Simulation summary

Within HSE06, the (010) surface of Rb2P2MnS6 (P21/c) (18.3 Å film) is found to have a surface energy per unit area of 0.11 J m-2.

Within PBEsol, a neutral oxygen interstitial defect in ordered Hg0.5Zn0.5Se (No. 115) (32-atom cell) is found to have a computed HOMO-LUMO energy gap ΔEHL of 0.067 eV.

Within r²SCAN, Cu2CdSiSe4 (No. 39) is found to have a near-Fermi-level density of states (DOS, window half-width ≈ 0.4 eV) of 0.249 states/eV per atom.

Within PBEsol, a (10-11)-oriented surface of hcp Ag (No. 194) (8.8 Å film) is found to have a near-Fermi-level density of states (DOS, window half-width ≈ 0.2 eV) of 0.291 states/eV per atom.

Within HSE06, a (11-20)-oriented surface of LaIrAs2 (No. 166) (4.1 Å film) is found to have a computed band gap of 0.00 eV.

Within MS0, LaRhCoAs2 (No. 129) is found to have a near-Fermi-level density of states (DOS, window half-width ≈ 0.4 eV) of 0.436 states/eV per atom.

Within r²SCAN, a neutral Ru-on-Co antisite (next to 9 Co and 3 Ni) in RuCo2Ni (P3m1) (36-atom cell) is found to have a near-Fermi-level density of states (DOS, window half-width ≈ 0.4 eV) of 1.050 states/eV per atom, a spin polarisation of the electronic states near the Fermi level of -28.84 % and a maximum local spin moment of 1.990 μ_B.

Within LDA, a cadmium atom occupying a gold lattice site in Pd2AuIn (No. 123) (1 in 8) is found to have a near-Fermi-level density of states (DOS, window half-width ≈ 0.4 eV) of 0.230 states/eV per atom.

Within r2SCAN+rVV10, ZrOTe (No. 129) is found to have a formation energy of -2.41 eV per atom.

A (010)-oriented surface of AuZn5 (No. 11) (16.0 Å film) was studied in HSE12s, where its near-Fermi-level density of states (DOS, window half-width ≈ 0.2 eV) equals 0.256 states/eV per atom.

A (100)-oriented surface of ordered Ba0.5Sr0.5RuO3 (No. 121) (8.3 Å film) was studied in r²SCAN, where its surface energy per unit area equals 1.26 J m-2.

A (100)-oriented film of TiTaSi (about 11 Å thick (on the ordered crystal's own axes), with Hf for the outermost Ti) was studied in HSE06, where its near-Fermi-level density of states (DOS, window half-width ≈ 0.2 eV) equals 0.530 states/eV per atom.

Within SevenNet-l3i5 (machine-learned potential), Sr5MgSn2O (No. 8) is found to have an atomic volume of 30.5 Å3/atom.

Within HSE06+D3(BJ), a 2D sheet of HfTaSe2Te2 (No. 10) (3 layers) (remark: doubtful) is found to have a work function of 4.64 eV.

A (110)-oriented surface of TiV2Mo (No. 216) (4.3 Å film) was studied in r²SCAN, where its surface energy per unit area equals 2.41 J m-2.

Within PBEsol, the (100) surface of Fe2B (I4/mcm) (10.0 Å film) is found to have a near-Fermi-level density of states (DOS, window half-width ≈ 0.2 eV) of 0.856 states/eV per atom, a spin polarisation of the electronic states near the Fermi level of -22.77 % and a maximum local spin moment of 2.439 μ_B.

Within r²SCAN, a (101)-oriented surface of Hf5SnSb2 (No. 140) (7.5 Å film) is found to have a surface energy per unit area of 1.34 J m-2.

A (100)-oriented surface of SrRhZn (No. 129) (11.2 Å film) was studied in HSE06 (remark: doubtful), where its near-Fermi-level density of states (DOS, window half-width ≈ 0.2 eV) equals 0.401 states/eV per atom.

A (110)-oriented surface of MoGaO4 (No. 109) (6.9 Å film) was studied in HSE06, where its ionization energy equals 6.20 eV.

A tin atom occupying a sulfur lattice site in 1T-VS2 (No. 164) (1 in 18) was studied in r2SCAN+D3(BJ), where its unit-cell parameter a equals 3.336 angstrom, its c equals 5.654 angstrom, its doped-site bond distance d_avg, averaged over the 3 nearest neighbours equals 2.715 angstrom and its change in cell volume per atom equals 4.652 %.

Rh4NiZn (No. 12) was studied in PET-OMat-S (machine-learned potential), where its bulk modulus K equals 201 GPa.

SrPd2In (No. 166) was studied in mBEEF (remark: doubtful: it includes the strain energy of another functional's geometry), where its formation energy equals -0.74 eV per atom.

Within r²SCAN, a vanadium atom occupying a tantalum lattice site (site 2 of 3) in TiTa5Al2C4 (No. 164) (1 in 20) is found to have a ΔE_sub of 0.25 eV.

The (100) surface of HfMoN2 (Pnma) (10.9 Å film) was studied in HSE12s, where its work function equals 4.48 eV.